Q: What does r2SCAN+rVV10 give for triclinic silver copper palladium bromide Ag2CuPdBr6 in #1?
A: The hole mass (at 7° from [1−11]) is 2.1 m_e, the hole mass (at 18° from [1−1−1]) is 5.9 m_e and the hole mass (at 27° from a) is 10 m_e.